Relaxed structures from a DFT study of N2O adsorbed on Mo(110) precovered with 2.3 acac per nm²

They can include metastable forms and reference structures, such as a clean host or a free molecule. Learned potentials proposed many of the starting structures, and made any amorphous part.

A slab (C20H28Mo100O8), relaxed in rev-vdW-DF2 with the first 50 atoms held:
156
Lattice="13.6343 0 0 -4.5448 12.8545 0 0 0 25" pbc="T T F"
Mo 0 0 6
Mo 2.727 0 6
Mo 5.454 0 6
Mo 8.181 0 6
Mo 10.907 0 6
Mo -0.909 2.571 6
Mo 1.818 2.571 6
Mo 4.545 2.571 6
Mo 7.272 2.571 6
Mo 9.998 2.571 6
Mo -1.818 5.142 6
Mo 0.909 5.142 6
Mo 3.636 5.142 6
Mo 6.363 5.142 6
Mo 9.089 5.142 6
Mo -2.727 7.713 6
Mo 0 7.713 6
Mo 2.727 7.713 6
Mo 5.454 7.713 6
Mo 8.181 7.713 6
Mo -3.636 10.284 6
Mo -0.909 10.284 6
Mo 1.818 10.284 6
Mo 4.545 10.284 6
Mo 7.272 10.284 6
Mo 0.909 1.286 8.226
Mo 3.636 1.286 8.226
Mo 6.363 1.286 8.226
Mo 9.089 1.286 8.226
Mo 11.816 1.286 8.226
Mo 0 3.856 8.226
Mo 2.727 3.856 8.226
Mo 5.454 3.856 8.226
Mo 8.181 3.856 8.226
Mo 10.907 3.856 8.226
Mo -0.909 6.427 8.226
Mo 1.818 6.427 8.226
Mo 4.545 6.427 8.226
Mo 7.272 6.427 8.226
Mo 9.999 6.427 8.226
Mo -1.818 8.998 8.226
Mo 0.909 8.998 8.226
Mo 3.636 8.998 8.226
Mo 6.363 8.998 8.226
Mo 9.089 8.998 8.226
Mo -2.727 11.569 8.226
Mo 0 11.569 8.226
Mo 2.727 11.569 8.226
Mo 5.454 11.569 8.226
Mo 8.181 11.569 8.226
Mo 9.999 2.586 10.397
Mo 12.699 2.588 10.406
Mo 9.083 5.147 10.445
Mo -2.72 7.71 10.435
Mo 0.024 7.739 10.422
Mo 2.736 7.722 10.441
Mo 8.194 7.735 10.407
Mo -3.637 10.294 10.443
Mo -0.916 10.287 10.428
Mo 7.283 10.296 10.444
Mo -1.821 12.826 10.429
Mo 5.47 0.012 10.483
Mo 13.62 0.022 10.452
Mo 1.806 2.579 10.46
Mo 4.562 2.556 10.463
Mo 7.264 2.582 10.46
Mo -1.806 5.137 10.484
Mo 0.89 5.141 10.475
Mo 3.625 5.12 10.47
Mo 6.335 5.157 10.484
Mo 5.452 7.69 10.489
Mo 1.801 10.303 10.451
Mo 4.551 10.256 10.463
Mo 3.641 12.832 10.523
Mo 6.346 12.839 10.494
Mo 0.915 9.03 12.543
Mo 0.882 1.262 12.573
Mo 3.485 1.318 12.642
Mo 11.8 1.275 12.622
Mo 2.708 3.827 12.586
Mo 8.24 3.845 12.572
Mo 10.919 3.914 12.625
Mo 9.959 6.477 12.597
Mo -0.987 6.561 12.633
Mo -1.822 9.043 12.575
Mo 3.547 8.98 12.604
Mo 9.09 9.005 12.557
Mo 8.191 11.498 12.647
Mo -2.753 11.567 12.552
Mo 6.375 1.346 12.718
Mo 9.087 1.433 12.674
Mo -0.03 3.759 12.714
Mo 5.453 3.842 12.722
Mo 1.738 6.429 12.682
Mo 4.43 6.384 12.696
Mo 7.37 6.415 12.664
Mo 6.385 8.923 12.678
Mo 2.825 11.539 12.704
Mo 5.493 11.462 12.698
Mo -0.005 11.606 12.714
O 1.568 12.547 14.046
O 1.397 4.494 14.122
O 4.343 7.913 14.213
O -1.376 4.26 14.301
O 5.301 5.369 14.311
O 6.969 11.748 14.314
O 4.281 12.064 14.288
O 5.547 2.334 14.377
C 11.665 0.262 14.618
C 10.42 1.048 14.637
C 9.03 0.542 14.703
C -1.319 5.616 14.684
C 1.308 5.769 14.748
C 6.54 5.931 14.686
C 5.587 8.397 14.699
C 4.286 1.864 14.765
C 6.631 7.38 14.787
C 0.396 12.186 14.765
C 4.038 0.462 14.896
C -0.053 6.256 14.873
H 10.196 5.776 15.112
H 10.525 1.979 15.206
H 3.119 0.226 15.44
H 3.66 3.825 15.394
H 7.375 4.056 15.377
H -0.12 7.204 15.414
H 7.506 7.711 15.355
H 13.604 0.013 15.528
H 3.298 5.835 15.626
C 11.17 6.011 15.587
H 4.695 10.124 15.638
H 1.275 10.408 15.594
C 12.641 0.502 15.748
C 3.588 2.786 15.732
C 7.241 5.092 15.731
H 7.16 0.819 15.785
H 2.528 2.521 15.847
H -2.44 7.084 15.817
C 8.239 0.933 15.929
H 12.818 1.579 15.88
C 2.251 6.018 15.897
C 5.432 9.343 15.864
C 0.623 11.237 15.91
H 8.222 5.511 15.986
H 6.389 9.84 16.08
H 8.441 1.982 16.187
H 2.172 7.076 16.191
H -0.34 10.815 16.233
H 11.219 5.434 16.531
H 6.625 5.054 16.65
H 12.245 0.088 16.695
H 4.082 2.72 16.72
H 8.552 0.3 16.781
H 1.982 5.394 16.769
H 5.108 8.788 16.765
H 1.089 11.749 16.773
